We ran DFT-PBEsol on ScSnN2 in P4/mmm, #123 and found that its bulk elastic modulus is 166 GPa.
When Pt4In3Sn in I4/mmm, #139 is calculated with DFT-PBEsol, the bulk elastic modulus is 156 GPa.
We ran Stillinger-Weber (force field) on ordered Cd0.2Hg0.4Zn0.4Se in R3m, #160 (R3m configuration, 12% heteroatomic pairs) and found that its bulk elastic modulus is 58 GPa.
When Mo2NbGe2 in P4/mbm, #127 is calculated with DFT-PBEsol, the bulk elastic modulus is 209 GPa.
When HfScIr2 in Pm-3m, #221 is calculated with MACE-MPA-0 (machine-learned potential), the bulk elastic modulus is 166 GPa.
We ran HSEsol on Ti3Ga3Al2 in Pmmm, #47 and found that its bulk elastic modulus is 126 GPa.
When Co4Pt5Zn in P4/mmm, #123 is calculated with DFT-PBEsol, the bulk elastic modulus is 241 GPa.
When MgZnPb2P4O16 in C2/m is calculated with SevenNet-0 (machine-learned potential), the bulk elastic modulus is 59 GPa.
When Ru5Co2Ni in R-3m, #166 is calculated with MACE-MPA-0 (machine-learned potential), the bulk elastic modulus is 245 GPa.
When Ga4As3N in Pm-3m, #221 is calculated with DFT-PBEsol, the bulk elastic modulus is 93 GPa.
We ran DFT-PBEsol on Mo4AgGeC2 in P-6m2 and found that its bulk elastic modulus is 212 GPa.
When Ta7Cr in I4/mmm is calculated with DFT (r2SCAN), the bulk elastic modulus is 204 GPa.